First-principles data

Q: What does r²SCAN+rVV10 give for an O atom (bonded to 2 O) of intact adsorbed O3 on aminated (001)-oriented monoclinic HfO2 with surface densities of 3.8 nm⁻² for bridging NH2 and 3.8 nm⁻² for bridging OH (coverage = 0.95/nm2) (remark: the surface is metastable, as it has a lower form; at best metastable, as a reacted form is lower; a bond of the surface opens)?
A: The shortest O–O bond length is 1.41 Å, the longest O–O bond is 1.44 Å and the height above the topmost non-hydrogen atom of the adsorbate-free surface is 1.8 Å.